DFT results

r²SCAN+rVV10 run on mono-Cl-terminated Si(111), one Cl per top-layer Si, etch step (*Si)SiCl3 + HCl(g) → *SiH + SiCl4(g) (HCl breaking the last Si-Si back bond; once the site has reacted with 2 HCl), 1.15 nm² surface cell (remark: not checked against measurements; includes the strain of a crowded layer) finished: reactant adsorption energy before reaction (negative means binding) = -0.16 eV, energy of reaction between the separated reactants and the separated products = -2.83 eV
rev-vdW-DF2//PBE0-D3(BJ) run on gas-phase reaction Al(CH2CHCH2)(C2H5)2 → Al(CH2CHCH2) + CH3CH2CH2CH3 (remark: not checked against measurements) finished: ΔrH(298 K) = 83.9 kJ mol⁻¹